Simulation summary

When Pnma MgB4(101) on F-43m InAs(110), fit 2 is calculated with r2SCAN+rVV10 with HSE06 band edges, the valence band offset (MgB₄ relative to InAs) is 0.811 eV and the conduction band offset (MgB₄ relative to InAs) is 1.19 eV.

We ran r2SCAN+rVV10 with HSE06 band edges on Li₃TaO₄ (001) [C2/c] deposited on LaN (100) [Fm3̄m] and found that its valence band offset (Li₃TaO₄ relative to LaN) is -3.25 eV and its conduction band offset (Li₃TaO₄ relative to LaN) is 2.26 eV.

We ran r2SCAN+rVV10 with HSE06 band edges on MnF₂ (100) [P4₂/mnm] contacted by Nb₂B₃ (010) [Cmcm] (remark: this method failed a lab check: a barrier's change between two metals on one substrate) and found that its barrier height ΦBn is 2.32 eV and its barrier height ΦBp is 2.50 eV.

We ran r2SCAN+rVV10 with HSE06 band edges on InAs (111)A [F4̄3m] deposited on Li₂O (111) [Fm3̄m] and found that its valence band offset (InAs relative to Li₂O) is 2.27 eV and its conduction band offset (InAs relative to Li₂O) is -4.10 eV.

We ran r2SCAN+rVV10 with HSE06 band edges on Zn₃Mo₂O₉ (001) [P2₁/m] contacted by Nb₅Si₃ (110) [I4/mcm] (remark: this method failed a lab check: a barrier's change between two metals on one substrate) and found that its barrier height ΦBn is 1.29 eV and its barrier height ΦBp is 3.12 eV.

We ran r2SCAN+rVV10 with HSE06 band edges on P42/m PdS(110) on Fd-3m Si(110) and found that its valence band offset (PdS relative to Si) is -0.505 eV and its conduction band offset (PdS relative to Si) is -0.739 eV.

We ran r2SCAN+rVV10 on a Hf (101̄0) [P6₃/mmc]/La₂O₂S (011̄1) [P3̄m1] stack (remark: this method failed a lab check: work of separation) and found that its work of separation per unit area is 1.60 J/m^2.

We ran r2SCAN+rVV10 on a Hf₃Si₂ (111) [P4/mbm]/YPtSb (110) [F4̄3m] stack and found that its minimum atom–atom distance between film and substrate is 2.42 Å and its interfacial dipole is 0.280 eV.

We ran r2SCAN on Nb on top of AlGaSb₂ (001) and found that its interface energy is 0.494 J/m^2.

When P63/mmc WS2(0001) on R-3m B6As(0001), fit 2 is calculated with r2SCAN+rVV10 with HSE06 band edges, the valence band offset (WS₂ relative to B₆As) is 2.15 eV and the conduction band offset (WS₂ relative to B₆As) is 0.266 eV.

When a PtCoO₂ (0001) [R3̄m]/Sr₂GeSe₄ (010) [Ama2] stack is calculated with r2SCAN+rVV10 (remark: this method failed a lab check: work of separation), the work of separation per unit area is 2.43 J/m^2.

When a VB₂ (101̄1) [P6/mmm]/ZnS (110) [F4̄3m] stack is calculated with r2SCAN+rVV10, the minimum atom–atom distance between film and substrate is 1.94 Å and the interfacial dipole is 0.407 eV.

We ran dielectric-dependent PBE0 on amorphous La2Si2O7 on 4H-SiC (remark: a learned potential made the glass) and found that its calculated band-gap energy of the gate insulator is 6.75 eV.

When a two-layer PdTe slab is calculated with r2SCAN+rVV10, the normal traction–separation stiffness is 157 GPa/nm, the interlayer shear stiffness is 46.3 GPa/nm and the interlayer distance between facing atomic planes is 2.61 Å.

When a Hf (0001) [P6₃/mmc]/Ga₂AsP (112) [P4̄m2] [zincblende (110)] stack is calculated with r2SCAN+rVV10, the minimum atom–atom distance between film and substrate is 2.59 Å and the interfacial dipole is 0.282 eV.

When a WC (101̄0) [P6̄m2]/Cu₂ZnGeSe₄ (001) [I4̄2m] stack is calculated with r2SCAN+rVV10 (remark: this method failed a lab check: work of separation), the work of separation per unit area is 1.14 J/m^2.